Simulation summary

Nb1 Rh1 (P4/mmm, no. 123) by r2SCAN+rVV10 -> net moment 0.00 μB per atom
Si: the Si(001) surface with 1 As, 2 B and 1 H added, structure fe3bf6 by our DFT code (PBEsol) -> energy from the start 0.19 eV
Bi1 Er1 Ni1 (F-43m, no. 216) by DFT (LDA) -> energy of formation -0.77 eV per atom
Ba1 Br2 O3 (Cmc21, no. 36) by DFT (r2SCAN) -> density 4.11 g/cm³, energy above competing phases 167 meV/atom
Co2 In1 Zr2 (P4/mbm, no. 127) by DFT (r2SCAN) -> largest atomic moment 1.40 μB, magnetisation 0.00 T, size of the spin polarisation at Fermi level 0.0 %, lead of parallel spins over the best other order -32 meV per magnetic atom
Rh2 Te4 V1 (C2/m, no. 12) by DFT (r2SCAN) -> volume 23.1 Å³ per atom
ThNH (P42/mmc) by r2SCAN+rVV10 -> energy of formation -1.44 eV per atom
skippenite (Bi2TeSe2) (R-3m) by HSE06+D3 -> energy of formation -0.33 eV per atom [experiment: formation enthalpy -0.265 eV/atom]
Ag1 Cd4 (P-3m1, no. 164) by r2SCAN+rVV10 -> density 9.24 g/cm³, energy above competing phases 44 meV/atom, cohesive energy 1.70 eV/atom, states at Fermi level 0.25 per eV per atom
Be1 Ga1 In1 Te4 (I-4, no. 82) by r2SCAN+rVV10 -> net moment 0.00 μB per atom
FeOCl-type ZrNCl by r2SCAN+D4 -> net moment 0.00 μB per atom
rhombohedral perovskite BiAlO3 by DFT (r2SCAN) -> net moment 0.00 μB per atom
SnS doped to 10^18.1 cm⁻³ with potassium, grown at 700 °C in 10^−4 bar of hydrogen with the anion chemical potential a fraction 1 of the way from the anion-poor to the anion-rich limit, and subsequently annealed at 350 °C by VASP (PBEsol with hybrid band edges) (remark: hydrogen from H2 or its compound with the anion, whichever gives it the lower chemical potential) -> log10 of the holes per cm³ 19.87, log10 of the compensating charge per cm³ 14.66
In1 Pd2 Ti2 (P4/mbm, no. 127) by DFT (r2SCAN) -> density 8.30 g/cm³, energy above competing phases 7 meV/atom, cohesive energy 4.53 eV/atom, states at Fermi level 0.76 per eV per atom
RbPd2P2 (I4/mmm), (001) surface by DFT (r2SCAN) -> surface energy 0.35 J/m²
LaRhSi2As (I4mm) by DFT (r2SCAN) -> energy of formation -0.89 eV per atom